Calculated properties

Q: What does r²SCAN give for an O atom (bonded to 1 In, 1 Ga and 1 Zn; 2.98 Å from the defect) at an O vacancy holding one H (charge +1; as H on metal; the missing O was bonded to 1 In, 1 Ga and 1 Zn; nearest metals Zn at 2.0 Å, Ga at 2.0 Å, In at 2.5 Å, Ga at 2.7 Å and Ga at 3.1 Å) in amorphous InGaZnO4 (remark: such values missed their lab check; a learned potential made the glass)?
A: The quadrupole coupling C_Q of ¹⁷O is -3.73 MHz and the field-gradient asymmetry η is 0.86.

Q: What does HSE06 on r2SCAN geometries give for an O atom (bonded to 3 In and 1 Zn; to 2 In and 2 Zn without the defect; 3.19 Å from the defect) at interstitial H (charge -1; as a hydroxyl; nearest metals Zn at 2.4 Å, Zn at 2.4 Å, In at 2.6 Å, In at 2.7 Å and In at 2.9 Å) in amorphous mixed oxide of indium, gallium and zinc in the atomic proportions 3:1:2 (remark: such values missed their lab check; a learned potential made the glass; the structure isn't a minimum in HSE06; it may ionize in a larger cell; metals trap two of the electrons, and in HSE06 such forms are almost never as stable as charge +1; includes a lasting rearrangement of the glass)?
A: The quadrupole coupling C_Q of ¹⁷O is 2.41 MHz.

Q: What does LAK on r2SCAN geometries give for an O atom (bonded to 4 In; 2.22 Å from the defect) at an O vacancy (charge 0; the missing O was bonded to 4 In; nearest metals In at 1.7 Å, In at 1.9 Å, In at 2.4 Å, In at 2.7 Å and In at 3.5 Å) in amorphous mixed oxide of indium, gallium and zinc in the atomic proportions 4:1:1 (remark: such values missed their lab check; a learned potential made the glass; the sign means little, as η is near 1)?
A: The quadrupole coupling C_Q of ¹⁷O is 1.69 MHz.

Task: estimate the LAK on r2SCAN geometries result for an O atom (of a hydroxyl; neighbours Zn at 1.96 Å (which has 4 O), Zn at 2.28 Å (5 O), In at 2.53 Å (6 O); H at 0.968 Å; 0.97 Å from the defect) at interstitial H (charge -1; as a hydroxyl; nearest metals Zn at 2.5 Å, In at 2.6 Å, Ga at 2.6 Å, Zn at 2.6 Å and Zn at 2.7 Å) in amorphous mixed oxide of indium, gallium and zinc in the atomic proportions 2:1:2 (remark: such values missed their lab check; a learned potential made the glass; it may ionize in a larger cell; metals trap two of the electrons, and in HSE06 such forms are almost never as stable as charge +1).
Answer: quadrupole coupling C_Q of ¹⁷O -7.05 MHz and field-gradient asymmetry η 0.62

Q: What does r²SCAN give for an O atom (bonded to 2 In, 1 Ga and 1 Zn at 1.99 to 2.20 Å) in amorphous In-Ga-Zn oxide (In:Ga:Zn = 1:2:1) (defect-free, quenched sample 1) (remark: such values missed their lab check; a learned potential made the glass)?
A: The quadrupole coupling C_Q of ¹⁷O is -2.52 MHz and the field-gradient asymmetry η is 0.35.

Task: estimate the HSE06 on r2SCAN geometries result for an O atom (bonded to 4 In; 2.93 Å from the defect) at an O vacancy holding two H (charge 0; as two H on metals; the missing O was bonded to 3 In and 1 Zn; nearest metals In at 1.9 Å, In at 2.5 Å, In at 2.5 Å, Zn at 2.6 Å and In at 3.6 Å) in amorphous In-Ga-Zn oxide (In:Ga:Zn = 5:1:3) (remark: such values missed their lab check; a learned potential made the glass).
Answer: quadrupole coupling C_Q of ¹⁷O -1.82 MHz

Task: estimate the r²SCAN result for an O atom (bonded to 2 In and 1 Ga at 1.80 to 2.19 Å) in amorphous In-Ga-O with In:Ga = 1:1 (non-defective cell, melt-quench realization 3) (remark: such values missed their lab check; a learned potential made the glass).
Answer: quadrupole coupling C_Q of ¹⁷O 5.07 MHz and field-gradient asymmetry η 0.62

Task: estimate the r²SCAN result for an O atom (bonded to 2 In and 1 Ga; 2.67 Å from the defect) at an O vacancy holding two H (charge 0; as two H on metals; the missing O was bonded to 3 In and 1 Zn; nearest metals In at 2.1 Å, Zn at 2.3 Å, In at 2.5 Å, In at 2.6 Å and Zn at 3.4 Å) in amorphous mixed oxide of indium, gallium and zinc in the atomic proportions 1:1:2 (remark: such values missed their lab check; a learned potential made the glass; includes a lasting rearrangement of the glass).
Answer: quadrupole coupling C_Q of ¹⁷O 5.17 MHz and field-gradient asymmetry η 0.29

Task: estimate the LAK on r2SCAN geometries result for an O atom (bonded to 2 In and 2 Ga; 2.92 Å from the defect) at an O vacancy (charge 0; the missing O was bonded to 3 In and 1 Zn; nearest metals In at 1.9 Å, In at 2.2 Å, Zn at 2.3 Å, In at 2.3 Å and Zn at 3.2 Å) in amorphous mixed oxide of indium, gallium and zinc in the atomic proportions 4:2:3 (remark: such values missed their lab check; a learned potential made the glass; it may ionize in a larger cell).
Answer: quadrupole coupling C_Q of ¹⁷O 2.25 MHz

Q: What does r²SCAN give for an O atom (bonded to 3 Ga; 3.66 Å from the defect) at interstitial H (charge -1; as H on metal; nearest metals Ga at 1.6 Å, Ga at 1.9 Å, Ga at 2.8 Å, Ga at 2.9 Å and Ga at 2.9 Å) in am-Ga₂O₃ (remark: such values missed their lab check; a learned potential made the glass; usually not the lowest form at this charge)?
A: The quadrupole coupling C_Q of ¹⁷O is 5.54 MHz and the field-gradient asymmetry η is 0.42.

Task: estimate the HSE06 on r2SCAN geometries result for an O atom (bonded to 4 Zn; 3.24 Å from the defect) at an O vacancy (charge 0; the missing O was bonded to 1 Ga and 2 Zn; nearest metals Ga at 1.5 Å, Zn at 1.7 Å, Zn at 1.7 Å, Zn at 3.4 Å and Zn at 3.4 Å) in amorphous In-Ga-Zn oxide (In:Ga:Zn = 1:1:4) (remark: such values missed their lab check; a learned potential made the glass).
Answer: quadrupole coupling C_Q of ¹⁷O 1.48 MHz

Q: What does r²SCAN give for an O atom (bonded to 1 In, 1 Ga and 2 Zn; 2.31 Å from the defect) at an O vacancy (charge +2; the missing O was bonded to 2 In, 1 Ga and 1 Zn; nearest metals In at 2.0 Å, Zn at 2.2 Å, Ga at 2.3 Å, In at 2.7 Å and Zn at 3.3 Å) in amorphous mixed oxide of indium, gallium and zinc in the atomic proportions 1:3:6 (remark: such values missed their lab check; a learned potential made the glass; includes a lasting rearrangement of the glass)?
A: The quadrupole coupling C_Q of ¹⁷O is -1.54 MHz and the field-gradient asymmetry η is 0.66.

Q: What does r²SCAN give for an O atom (neighbours Ga at 1.85 Å (which has 4 O), Ga at 1.94 Å (4 O), Ga at 1.98 Å (4 O); 2.43 Å from the defect) at an O vacancy (charge +2; the missing O was bonded to 2 In and 1 Ga; nearest metals Ga at 2.0 Å, Ga at 2.4 Å, In at 2.4 Å, In at 3.0 Å and Ga at 3.0 Å) in amorphous mixed oxide of indium, gallium and zinc in the atomic proportions 1:3:2 (remark: such values missed their lab check; a learned potential made the glass; includes a lasting rearrangement of the glass)?
A: The quadrupole coupling C_Q of ¹⁷O is 5.01 MHz and the field-gradient asymmetry η is 0.15.

Q: What does r²SCAN give for an O atom (bonded to 4 In; 3.54 Å from the defect) at an O vacancy holding one H (charge +1; as H on metal; the missing O was bonded to 4 In; nearest metals In at 1.8 Å, In at 2.6 Å, In at 2.6 Å, In at 3.6 Å and In at 3.6 Å) in am-In₂O₃ (remark: such values missed their lab check; a learned potential made the glass; includes a lasting rearrangement of the glass)?
A: The quadrupole coupling C_Q of ¹⁷O is -1.93 MHz and the field-gradient asymmetry η is 0.61.

Q: What does HSE06 on r2SCAN geometries give for an O atom (bonded to 3 In at 2.08 to 2.12 Å) in amorphous In-Zn-O with In:Zn = 1:1 (non-defective cell, melt-quench realization 1) (remark: such values missed their lab check; a learned potential made the glass)?
A: The quadrupole coupling C_Q of ¹⁷O is 4.58 MHz.

Task: estimate the HSE06 on r2SCAN geometries result for an O atom (bonded to 2 In and 2 Zn; 2.65 Å from the defect) at interstitial H (charge -1; as H on metal; nearest metals Zn at 1.6 Å, Zn at 1.9 Å, In at 2.9 Å, Zn at 3.0 Å and Zn at 3.0 Å) in amorphous In-Zn-O with In:Zn = 1:3 (remark: such values missed their lab check; a learned potential made the glass; usually not the lowest form at this charge).
Answer: quadrupole coupling C_Q of ¹⁷O 2.93 MHz

Q: What does LAK on r2SCAN geometries give for an O atom (bonded to 3 In and 1 Ga at 1.91 to 2.29 Å) in amorphous In-Ga oxide (In:Ga = 3:1) (defect-free, quenched sample 2) (remark: such values missed their lab check; a learned potential made the glass)?
A: The quadrupole coupling C_Q of ¹⁷O is -2.33 MHz.

Task: estimate the HSE06 on r2SCAN geometries result for an O atom (bonded to 3 In and 1 Zn; 3.29 Å from the defect) at an O vacancy holding one H (charge +1; as H on metal; the missing O was bonded to 3 In and 1 Ga; nearest metals Ga at 1.7 Å, In at 2.3 Å, In at 2.6 Å, In at 2.7 Å and In at 3.3 Å) in amorphous In-Ga-Zn oxide (In:Ga:Zn = 3:1:1) (remark: such values missed their lab check; a learned potential made the glass; the sign means little, as η is near 1).
Answer: quadrupole coupling C_Q of ¹⁷O 2.88 MHz